DFT results

ScNi4Rh (F-43m) was studied in r2SCAN, where its unscreened plasma frequency equals 3.19 eV, its rms electron group velocity at EF equals 2.23 ×10⁵ m/s, its figure of merit ρ0λ equals 12.6 ×10⁻¹⁶ Ω m² and its spin polarisation of the current equals 10 %.
orthorhombic Al3Sc7 (No. 71) was studied in r2SCAN, where its unscreened plasma frequency equals 2.13 eV, its rms electron group velocity at EF equals 2.11 ×10⁵ m/s, its figure of merit ρ0λ equals 26.1 ×10⁻¹⁶ Ω m², its minimum plasma frequency equals 1.78 eV, its largest intraband plasma frequency equals 2.40 eV and its electrical resistivity times electron mean free path (ρ·λ) for transport along the best axis equals 21.7 ×10⁻¹⁶ Ω m².
trigonal Au7Ga12Sr2 (No. 147) was studied in r2SCAN, where its unscreened plasma frequency equals 4.28 eV, its rms electron group velocity at EF equals 6.33 ×10⁵ m/s, its figure of merit ρ0λ equals 18.1 ×10⁻¹⁶ Ω m², its minimum plasma frequency equals 4.00 eV, its largest intraband plasma frequency equals 4.79 eV and its electrical resistivity times electron mean free path (ρ·λ) for transport along the best axis equals 14.9 ×10⁻¹⁶ Ω m².
Within r2SCAN, hexagonal AlCN2Ti4 (No. 194) is found to have an unscreened plasma frequency of 2.09 eV, an rms electron group velocity at EF of 2.13 ×10⁵ m/s, a figure of merit ρ0λ of 25.8 ×10⁻¹⁶ Ω m², a minimum plasma frequency of 1.73 eV, a largest intraband plasma frequency of 2.26 eV and an electrical resistivity times electron mean free path (ρ·λ) for transport along the best axis of 22.3 ×10⁻¹⁶ Ω m².
Within r2SCAN, monoclinic Ge2LaPt2 (No. 11) is found to have an unscreened plasma frequency of 4.40 eV, an rms electron group velocity at EF of 5.55 ×10⁵ m/s, a figure of merit ρ0λ of 14.7 ×10⁻¹⁶ Ω m², a minimum plasma frequency of 2.15 eV, a largest intraband plasma frequency of 5.25 eV and an electrical resistivity times electron mean free path (ρ·λ) for transport along the best axis of 10.5 ×10⁻¹⁶ Ω m².
monoclinic Al3MgY6 (No. 11) was studied in r2SCAN, where its unscreened plasma frequency equals 1.47 eV, its rms electron group velocity at EF equals 1.67 ×10⁵ m/s, its figure of merit ρ0λ equals 41.7 ×10⁻¹⁶ Ω m², its minimum plasma frequency equals 1.20 eV, its largest intraband plasma frequency equals 1.68 eV and its electrical resistivity times electron mean free path (ρ·λ) for transport along the best axis equals 35.6 ×10⁻¹⁶ Ω m².
tetragonal Cu3InPd4 (No. 123) was studied in r2SCAN, where its unscreened plasma frequency equals 5.87 eV, its rms electron group velocity at EF equals 8.69 ×10⁵ m/s, its figure of merit ρ0λ equals 12.7 ×10⁻¹⁶ Ω m², its minimum plasma frequency equals 5.62 eV, its largest intraband plasma frequency equals 6.36 eV and its electrical resistivity times electron mean free path (ρ·λ) for transport along the best axis equals 10.4 ×10⁻¹⁶ Ω m².
BaSrPtAl (R3m) was studied in r2SCAN+rVV10, where its unscreened plasma frequency equals 2.84 eV, its rms electron group velocity at EF equals 4.05 ×10⁵ m/s, its figure of merit ρ0λ equals 28.8 ×10⁻¹⁶ Ω m², its minimum plasma frequency equals 1.82 eV, its largest intraband plasma frequency equals 3.23 eV and its electrical resistivity times electron mean free path (ρ·λ) for transport along the best axis equals 22.9 ×10⁻¹⁶ Ω m².
Within r2SCAN, Sr2CaPd6PtB2 (R-3m) is found to have an unscreened plasma frequency of 2.57 eV, an rms electron group velocity at EF of 4.76 ×10⁵ m/s, a figure of merit ρ0λ of 38.8 ×10⁻¹⁶ Ω m², a minimum plasma frequency of 2.00 eV, a largest intraband plasma frequency of 3.43 eV and an electrical resistivity times electron mean free path (ρ·λ) for transport along the best axis of 23.8 ×10⁻¹⁶ Ω m².
monoclinic C3Ti2Zr2 (No. 12) was studied in r2SCAN, where its unscreened plasma frequency equals 3.42 eV, its rms electron group velocity at EF equals 3.99 ×10⁵ m/s, its figure of merit ρ0λ equals 17.3 ×10⁻¹⁶ Ω m², its minimum plasma frequency equals 2.16 eV, its largest intraband plasma frequency equals 4.37 eV and its electrical resistivity times electron mean free path (ρ·λ) for transport along the best axis equals 11.2 ×10⁻¹⁶ Ω m².
tetragonal GaHf6Zn (No. 123) was studied in r2SCAN, where its unscreened plasma frequency equals 3.51 eV, its rms electron group velocity at EF equals 3.24 ×10⁵ m/s, its figure of merit ρ0λ equals 14.3 ×10⁻¹⁶ Ω m², its minimum plasma frequency equals 3.44 eV, its largest intraband plasma frequency equals 3.64 eV and its electrical resistivity times electron mean free path (ρ·λ) for transport along the best axis equals 14.0 ×10⁻¹⁶ Ω m².
Within r2SCAN, hexagonal Bi2MnTi6 (No. 189) is found to have an unscreened plasma frequency of 1.76 eV, an rms electron group velocity at EF of 1.92 ×10⁵ m/s, a figure of merit ρ0λ of 32.4 ×10⁻¹⁶ Ω m², a minimum plasma frequency of 0.84 eV, a largest intraband plasma frequency of 2.80 eV and an electrical resistivity times electron mean free path (ρ·λ) for transport along the best axis of 13.1 ×10⁻¹⁶ Ω m².
hexagonal dinickel silicide was studied in r2SCAN, where its unscreened plasma frequency equals 5.53 eV, its rms electron group velocity at EF equals 4.68 ×10⁵ m/s, its figure of merit ρ0λ equals 8.19 ×10⁻¹⁶ Ω m², its minimum plasma frequency equals 4.66 eV, its largest intraband plasma frequency equals 5.92 eV and its electrical resistivity times electron mean free path (ρ·λ) for transport along the best axis equals 7.45 ×10⁻¹⁶ Ω m². When Ni2Si (Pnma) is measured, the plasma energy is 2.4 eV (optical).
tetragonal Ga4Sc4Y5 (No. 87) was studied in r2SCAN, where its unscreened plasma frequency equals 1.66 eV, its rms electron group velocity at EF equals 1.96 ×10⁵ m/s, its figure of merit ρ0λ equals 37.3 ×10⁻¹⁶ Ω m², its minimum plasma frequency equals 1.53 eV, its largest intraband plasma frequency equals 1.91 eV and its electrical resistivity times electron mean free path (ρ·λ) for transport along the best axis equals 28.8 ×10⁻¹⁶ Ω m².
orthorhombic NiRhSr (No. 74) was studied in r2SCAN, where its unscreened plasma frequency equals 3.06 eV, its rms electron group velocity at EF equals 3.28 ×10⁵ m/s, its figure of merit ρ0λ equals 19.2 ×10⁻¹⁶ Ω m², its minimum plasma frequency equals 2.36 eV, its largest intraband plasma frequency equals 3.91 eV and its electrical resistivity times electron mean free path (ρ·λ) for transport along the best axis equals 13.7 ×10⁻¹⁶ Ω m².
orthorhombic PtRu5Zr6 (No. 71) was studied in r2SCAN, where its unscreened plasma frequency equals 3.79 eV, its rms electron group velocity at EF equals 3.89 ×10⁵ m/s, its figure of merit ρ0λ equals 14.9 ×10⁻¹⁶ Ω m², its minimum plasma frequency equals 3.78 eV, its largest intraband plasma frequency equals 3.81 eV and its electrical resistivity times electron mean free path (ρ·λ) for transport along the best axis equals 14.3 ×10⁻¹⁶ Ω m².